isolated slab with 6 metal-atom layers built from bulk ferroelectric Pca21 HfO2 in the (010) orientation, polar c axis, 2×1 supercell, clean surfaces by HSE06 on r2SCAN+rVV10 geometries (remark: not checked against measurements; the k-mesh can miss a band edge) -> electron affinity (EA) from the bulk conduction band minimum, higher-vacuum-level face 3.20 eV, bulk-referenced electron affinity (lower-vacuum-level side) 3.17 eV
unsupported (110) nanosheet comprising 7 cationic layers of t-ZrO2 (P42/nmc), pristine surface, indexed using lattice parameters 3.6, 3.6 and 5.2 Å by HSE06 on r2SCAN+rVV10 geometries (remark: not checked against measurements; it may have no barrier to the lower form; only metastable; the k-mesh can miss a band edge) -> electron affinity (EA) based on the bulk conduction band edge, averaged over the top and bottom surfaces 3.16 eV
6-cation-layer brookite TiO2(100) slab in vacuum, indexing cell: 9.2 × 5.4 × 5.1 Å, surface substitution: 3 O by 2 N, substitutions per face: 1 per 28 Å² cell by r2SCAN+rVV10 (remark: not checked against measurements; the k-mesh can miss a band edge) -> electron affinity (EA) based on the bulk conduction band edge, averaged over the top and bottom surfaces 3.99 eV
substrate-free Hf0.5Zr0.5O2 film 8 cation layers thick, cut parallel to the (011) plane of the monoclinic P21/c crystal, Hf and Zr ordered in alternating planes, 1 × (O → NH) per face per 38 Å² surface cell by r2SCAN+rVV10 (remark: not checked against measurements; sensitive to the arrangement of H; the k-mesh can miss a band edge) -> electron affinity (EA) from the bulk conduction band minimum, higher-vacuum-level face 2.11 eV, bulk-referenced electron affinity (lower-vacuum-level side) 2.07 eV